First-principles data

interstitial H near SiO2 on Si-strained Si0.5Ge0.5(001), d = 0.4 Å from interface 2 into a-SiO2, bonding: 1 Si (q = +1), 1 Si (q = -1); DFT-r2SCAN (remark: one site in one model; shallow levels aren't counted; its rebonding leaves an atom further out short of a bond); stable charge with the Fermi level at the VBM of Si0.5Ge0.5 0.00 e; stable charge with the Fermi level at the CBM of Si0.5Ge0.5 -1 e